| Compound | Case | Method | Transverse in-plane strain ε_trans [%] |
|---|---|---|---|
| WMoS4 | sheet, +1.5% uniaxial strain in its plane, at right angles to a shortest lattice vector | PBEsol | -0.309 |
| SnS | sheet, uniaxial strain of +0.8% parallel to the shortest primitive vector | PBEsol | -0.585 |